First-principles data

AM05 run on SrB6 (Pm-3m), uniaxial [110] strain of -2.4% (remark: without LO-TO splitting) finished: highest optical phonon frequency at Γ = 1252 cm^-1
HSE03 run on AsSbSeTe2, ultrathin sheet finished: ionization energy = 4.94 eV
RPBE run on elpasolite Cs2LiLaCl6 (Fm-3m) finished: heat of formation = -2.31 eV/atom
r2SCAN+rVV10 run on rutile-type NiF2, under biaxial strain of +1.6% in the (001) plane finished: largest local magnetic moment (spin contribution) = 1.741 Bohr magnetons; vs measured: unstrained NiF2 (rutile, P42/mnm): ordered moment = 2 μB (for Ni)
GW (G0W0@PBE) run on ScAl3O6 (Cm), under biaxial strain of +3.6% in the (100) plane finished: theoretical min. direct gap = 6.900 eV
PBE run on HfGeN2 (P4/mmm) finished: theoretical VBM–CBM gap = 0.00 eV
GFN1-xTB (tight binding) run on Ge3Si (R3m), -2.25% biaxial strain in the (0001) plane (remark: without LO-TO splitting) finished: highest optical phonon frequency at Γ = 345 cm^-1
HSE06@PBE run on CdZnTe2 (P-4m2), +0.8% uniaxial strain along [001] finished: theoretical min. direct gap = 1.432 eV
revPBE run on Mn (Im-3m) (remark: not the ground state) finished: net magnetization = 0.89 μ_B/atom
PBE run on ScIn2AlO6 (R3), using the ScGa2AlO6 cell parameters finished: theoretical VBM–CBM gap = 3.56 eV
PBEsol run on Ti2N2O (Cmc21) (remark: doubtful) finished: harmonic mean of the directional hole effective masses = 1.782 m0
PBE run on In2CO (P4/mmm), under biaxial strain of +1% in the (001) plane finished: V/N = 13.9 Å^3/atom